We ran SevenNet-0 (machine-learned potential) on Au₅Ag(10-10) surface [P-62m] (4.3 Å thick film) and found that its surface formation energy is 0.91 J/m².

We ran DFT-HSE06 on RuCoNi(100) surface [C2/m] (10.5 Å thick film) (remark: doubtful: it includes the strain energy of another functional's geometry) and found that its surface formation energy is 1.84 J/m².

When InBi(010) surface [Pmmn] (16.9 Å thick film) is calculated with DFT-r2SCAN (remark: doubtful: it includes the strain energy of another functional's geometry), the surface formation energy is 0.38 J/m².

When the (010) surface of NbSi2C3 [Imm2] (9.7 Å film) is calculated with HSEsol (remark: doubtful: it includes the strain energy of another functional's geometry), the surface formation energy is 1.88 J/m².

We ran DFT (LDA) on BeZnGe₂As₄(100) surface [I-4] (13.8 Å thick film) (remark: doubtful: it includes the strain energy of another functional's geometry) and found that its surface formation energy is 1.11 J/m².

When BiAs₃Se₆(100) surface [P2₁/m] (21.9 Å thick film) is calculated with DFT (LDA) (remark: doubtful: it includes the strain energy of another functional's geometry), the surface formation energy is 0.36 J/m².

When GdPd₂Si(100) surface [Pnma] (11.0 Å thick film) is calculated with DFT-r2SCAN, the surface formation energy is 1.66 J/m².

When Y₆Rh₅Cu(010) surface [Cmmm] (21.5 Å thick film) is calculated with r2SCAN+SOC (remark: doubtful: it includes the strain energy of another functional's geometry), the surface formation energy is 1.32 J/m².

When Co₄Pt(110) surface [I4/m] (8.0 Å thick film) is calculated with DFT-PBEsol, the surface formation energy is 2.92 J/m².

When the (11-20) surface of NbNi2Al [P63/mmc] (10.0 Å film) is calculated with DFT-PBEsol, the surface formation energy is 2.50 J/m².

We ran SOGGA on Ca₈RhAg₂(100) surface [C2/m] (8.7 Å thick film) (remark: doubtful: it includes the strain energy of another functional's geometry) and found that its surface formation energy is 0.70 J/m².

We ran HISS on Ti₆Ta₂Mo(0001) surface [P-3] (11.2 Å thick film) (remark: doubtful: it includes the strain energy of another functional's geometry) and found that its surface formation energy is 2.78 J/m².

We ran DFT-r2SCAN on CoNi₃(11-20) surface [R-3m] (3.7 Å thick film) and found that its surface formation energy is 2.50 J/m².

When Pd₂Zn₅(100) surface [P4/mbm] (4.4 Å thick film) is calculated with DFT-r2SCAN, the surface formation energy is 1.18 J/m².

When the (010) surface of In3SbS6 [P21/m] (3.8 Å film) is calculated with DFT-HSE06 (remark: doubtful: it includes the strain energy of another functional's geometry), the surface formation energy is 0.20 J/m².

We ran DFT-HSE06 on Ag₂Al(001) surface [C2/c] (6.9 Å thick film) (remark: doubtful: it includes the strain energy of another functional's geometry) and found that its surface formation energy is 0.82 J/m².